r2SCAN meta-GGA predicts that Sc3BO6 (No. 62) has a V/N of 11 Å3/atom.
r2SCAN meta-GGA predicts that CaY2S2F4 (I4/mmm) has a V/N of 15 Å3/atom.
r²SCAN+rVV10 predicts that Sc3Hf4N8 (No. 166) has a V/N of 12 Å3/atom.
r²SCAN+rVV10 predicts that GdAg8Hg15ZnB7Se32 (No. 1) has a V/N of 24 Å3/atom.